a near-interface V_O–H complex for HfO$_2$/SiO$_2$ on Si(001) in model 2 (0.8 Å into the amorphous SiO2 from interface 1, the upper (001) face of Si against SiO2) was studied in HISS (remark: one site in one model; the passivant doesn't stay bonded at the defect; its depth differs with its charge; not checked against measurements), where its binding energy (positive if bound) relative to a free H atom (Fermi level at the CBM of Si) equals 1.70 eV.

S on O's site next to Sn on Si's site in alpha-quartz SiO2 in P3221 (charge +3, spin 1/2, about C1 symmetry, nucleus: S with 2 O at 1.55 Å, part of the defect and with the most spin) was studied in hybrid DFT (HSE06), where its net spin on the atom (in its Voronoi cell) equals 0.638 electrons, its net s spin on the atom (in its PAW sphere) equals 0.019 electrons, its net p spin on the atom (in its PAW sphere) equals 0.434 electrons and its net d spin on the atom (in its PAW sphere) equals 0.008 electrons.

A Zn atom (bonded to 4 O; 3.96 Å from the defect) at an O vacancy (charge +2; the missing O was bonded to 1 Ga and 3 Zn; nearest metals Ga at 2.1 Å, Zn at 2.3 Å, Zn at 2.4 Å, Zn at 2.5 Å and Zn at 3.2 Å) in a-Ga-Zn-O (cation ratio Ga:Zn = 1:2) was studied in HSE06 on r2SCAN geometries (remark: such values missed their lab check; a learned potential made the glass), where its quadrupole coupling C_Q of ⁶⁷Zn equals -13.0 MHz.

The reaction O-H* + Zr(NMe2)4 → O-Zr(NMe2)3* + HNMe2 (first ligand exchange) on hydroxylated m-HfO$_2$ (($\bar{1}$11)) with surface densities of 2.3 terminal OH, 2.3 bridging OH and 2.3 H$_2$O per nm² (1.31 nm² cell) was studied in rev-vdW-DF2//r2SCAN+rVV10 (remark: r2SCAN+rVV10 missed its lab check on barriers; a barrierless path may exist; includes a rearrangement after desorption; other bonds change too), where its overall barrier (largest rise from any state to a later one, desorption included) equals 0.01 eV.

Within DFT (r2SCAN), Li at the Si position in Ni$_2$Si in Pnma, No. 62 (rich limits set by the pure elements or spontaneous vacancies, ignoring other compounds) (remark: not checked against measurements) is found to have a solution energy (Ni-rich, Li from bulk Li) of -0.62 eV and a solution energy (Si-rich, Li from bulk Li) of 0.96 eV.

A Si atom (bonded to 2 O at 1.63 to 1.71 Å, 1 N at 1.76 Å and 1 Si at 2.56 Å; 1.4 Å from the defect's centre; 2.0 Å into the amorphous SiO2 from the electrode's outer plane) at an O vacancy (2.0 Å into the amorphous SiO2 from the electrode's outer plane) in a stack of amorphous SiO2 between TiN(001) electrodes with 1.7 more O per nm² was studied in r2SCAN ΔSCF (remark: atoms' shifts narrowly missed their lab check; one small model of the interface; the shift's zero is unsure by a few tenths of an eV; the frozen core made Si's shifts 12% too large in test molecules), where its core-level Si 2p binding-energy shift (relative to the mean line 3 to 5.5 Å from the metal in the amorphous SiO2 without the defect) equals -1.33 eV.

Within PW6B95-D3(BJ)//ωB97X-D3(BJ), the pre-reactive complex for the protonolysis reaction MoO$_2$(CH$_3$O)Cl + CH$_3$OH → MoO$_2$(CH$_3$O)$_2$ + HCl in the gas phase (singlet) (remark: not checked against measurements) is found to have an enthalpy at 298 K relative to the separated reactants of -40.9 kJ/mol.

An In atom (neighbours O at 2.10, 2.10, 2.13, 2.21 and 2.33 Å; nearest metal In at 2.99 Å; 1.94 Å from the defect) at an O vacancy with one H 3.0 Å away (charge 0; as H on metal; the missing O was bonded to 2 In, 1 Ga and 1 Zn; the metals nearest to the vacant site are In at 1.9 Å, In at 2.0 Å, In at 2.6 Å, In at 2.9 Å and In at 3.4 Å) in amorphous In-Ga-Zn-O (In:Ga:Zn = 2:3:1) was studied in HSE06 on r2SCAN geometries (remark: a learned potential made the glass; the structure isn't a minimum in HSE06; this form is never the stable one in HSE06), where its net s spin on the atom (in its PAW sphere) equals 0.035 electrons, its net p spin on the atom (in its PAW sphere) equals 0.039 electrons and its net d spin on the atom (in its PAW sphere) equals 0.011 electrons.

The etch step *RuBr + *Br → RuBr2(g) (the Ru is an adatom, and takes Br from the terrace) on RuAl(110) with 1.0 Br per nm² on the terrace (1.00 nm² cell) was studied in rev-vdW-DF2//r2SCAN+rVV10 (remark: not checked against measurements; a higher saddle may lie on the way; its electronic state is in doubt; r2SCAN+rVV10's magnetism here may be an artefact), where its activation barrier equals 0.60 eV and its reverse barrier (from the adsorbed products) equals 0.38 eV.

Within HSE06 ΔSCF on r2SCAN geometries, F on O's site next to Zn on Ga's site in beta-Ga2O3 in C2/m (charge 0, on the O site with 3 Ga at 1.84 to 1.94 Å and the Ga site with 4 O at 1.84 to 1.87 Å, atom: F with 2 Ga at 2.06 Å, 1 Zn at 2.09 Å and 1 O at 2.57 Å, part of the defect) (remark: such values missed their lab check, which had only other elements) is found to have a core-level F 1s binding-energy shift (relative to F on O's site at charge +1) of -0.89 eV.

Within DFT (r2SCAN), a Si vacancy in N$_2$OSi$_2$ in Cmc2$_1$, No. 36 (in its lowest form at each charge) (remark: a doubtful state; the supercell may bias an open shell's anisotropy; not checked against measurements) is found to have a lowest principal value of the elastic dipole (positive if it expands the crystal) (charge +1, Fermi level at the valence band top) of -26.6 eV, a middle principal value of the elastic dipole (positive if it expands the crystal) (charge +1, Fermi level at the valence band top) of -8.2 eV and a highest principal value of the elastic dipole (positive if it expands the crystal) (charge +1, Fermi level at the valence band top) of 9.5 eV.

Within RPBE//r2SCAN+rVV10, the reaction Hf(OCH3)2* + F* + Si(CH3)3(OCH3)(g) → Hf(OCH3)3* + SiF(CH3)3(g) at the added Hf atom (originally bonded to 6 F) on HfF$_4$(100) with one added HfF$_4$ unit (1.52 nm² cell) (remark: not checked against measurements) is found to have a reaction energy of the ligand's uptake of -0.55 eV.

Within r2SCAN+rVV10, a Hf atom (in C7H12HfNO; bonded to O, N and 5 C, and to 3 O of the surface) of the adsorbed product of the step O-Hf(C5H5)(NMe2)2* + H2O → O-Hf(C5H5)(NMe2)(OH)* + HNMe2 (earlier: HfCp(NMe2)3 binds at O-H and loses NMe2 as HNMe2) on OH-terminated m-ZrO$_2$(001) (7.5 bridging OH nm⁻²) (coverage 0.93 per nm²) (remark: the product may have lower forms) is found to have a height above the adsorbate-free surface's top heavy atom of 1.1 Å.

Within transition-state theory on HSE06-D3(BJ)//r2SCAN+rVV10, the etch step CCl4(g) → CCl3 (near the surface, with no covalent bond to it) + Cl (on 1 Ga) (CCl4 breaking its C-Cl bond) on clean GaP(110) surface (1.25 nm² cell) (remark: not checked against measurements) is found to have a log10 of the rate of crossing the barrier in s⁻¹ (from the gas at 1 Torr, per free site, 25 °C) of -1.7, a log10 of the rate of crossing the barrier in s⁻¹ (from the gas at 1 Torr, per free site, 250 °C) of 0.1, a log10 of the rate of crossing the barrier in s⁻¹ (from the gas at 1 Torr, per free site, 600 °C) of 1.2, a log10 of the rate constant of crossing the barrier in s⁻¹ (from the adsorbed state, 25 °C) of 0.4, a log10 of the rate constant of crossing the barrier in s⁻¹ (from the adsorbed state, 250 °C) of 5.8 and a log10 of the rate constant of crossing the barrier in s⁻¹ (from the adsorbed state, 600 °C) of 8.6.

Pt-site Si at the (111) ISF in Pt in Fm$\bar{3}$m, No. 225 was studied in PBEsol on r2SCAN geometries (remark: not checked against measurements; a lower structure may be missing), where its segregation energy (on the site nearest the fault plane, negative if bound) equals 0.144 eV.

Within r2SCAN-D4/SMD//B3LYP-D4, the aqueous cleavage of the Si-Si bond of SiF3-Si(OH)3 (a cluster model of silicon) by F⁻ (3 further explicit waters, etchant at 1 mol/L, associative path) (remark: this method missed its lab check) is found to have a Gibbs energy barrier at 25 °C (largest rise from the reactants or any minimum reached first) of 105.9 kJ/mol and a log10 of the Eyring rate per bond in s⁻¹ (25 °C, 1 mol/L of etchant) of -5.8.